DFT results

With DFT-r2SCAN, we obtain for PdCdAs (I4/mmm) a density of 8.61 g/cm³, a cohesive energy of 3.00 eV/atom and a states at Fermi level of 0.267 per eV per atom.

Calculations on rhodium vanadate (P43) with DFT-r2SCAN yield a density of 5.85 g/cm³, an energy above competing phases of 16 meV/atom and a cohesive energy of 5.40 eV/atom.

With DFT-r2SCAN, we obtain for CuGe2O5 (Pmma) a density of 4.59 g/cm³, an energy above competing phases of 70 meV/atom and a cohesive energy of 4.72 eV/atom.

With DFT-r2SCAN, we obtain for Co3Pd2O9 (P-1) a density of 6.73 g/cm³, an energy above competing phases of 40 meV/atom and a cohesive energy of 4.29 eV/atom.

Calculations on TaAs2S2 (R-3m) with r²SCAN+rVV10 yield a density of 6.06 g/cm³, an energy above competing phases of 36 meV/atom, a cohesive energy of 4.79 eV/atom and a states at Fermi level of 0.39 per eV per atom.

Calculations on In2WO6 (P321) with DFT-r2SCAN yield a density of 7.66 g/cm³, an energy above competing phases of 1 meV/atom and a cohesive energy of 5.35 eV/atom.

Calculations on In3S4 (Fd-3m) with DFT-r2SCAN yield a density of 4.65 g/cm³, an energy above competing phases of 74 meV/atom, a cohesive energy of 3.39 eV/atom and a states at Fermi level of 0.32 per eV per atom.

With r²SCAN+rVV10, we obtain for LiHgAsS4 (I-4) a density of 4.08 g/cm³ and a cohesive energy of 2.96 eV/atom.

Calculations on Ba2HgSe3 (Pnma) with r²SCAN+rVV10 yield a density of 6.33 g/cm³, an energy above competing phases of -5 meV/atom and a cohesive energy of 3.92 eV/atom.

With DFT-PBEsol, we obtain for Ba2CeGeO6 (Fm-3m) a density of 6.84 g/cm³ and an energy above competing phases of 44 meV/atom.

Calculations on K4ZnGa12Sb4P6 (I-43m) with DFT-r2SCAN yield a density of 4.54 g/cm³, an energy above competing phases of 46 meV/atom and a cohesive energy of 2.98 eV/atom.

With r²SCAN+rVV10, we obtain for Cs3NaZr2Te3I6 (P63/mmc) a density of 4.68 g/cm³ and a cohesive energy of 3.47 eV/atom.

With DFT-r2SCAN, we obtain for MgBe3O4 (P-43m) a density of 3.00 g/cm³, an energy above competing phases of 176 meV/atom and a cohesive energy of 5.86 eV/atom.

With DFT-r2SCAN, we obtain for Hf3Te (Pm-3n) a density of 12.90 g/cm³, an energy above competing phases of 244 meV/atom, a cohesive energy of 5.53 eV/atom and a states at Fermi level of 1.09 per eV per atom.

With DFT-r2SCAN, we obtain for Ti3BeB5 (P-62m) a density of 4.30 g/cm³, a cohesive energy of 6.38 eV/atom and a states at Fermi level of 0.203 per eV per atom.

With DFT-r2SCAN, we obtain for CoTi4I3 (Amm2) a density of 4.62 g/cm³, an energy above competing phases of 145 meV/atom, a cohesive energy of 3.89 eV/atom and a states at Fermi level of 0.42 per eV per atom.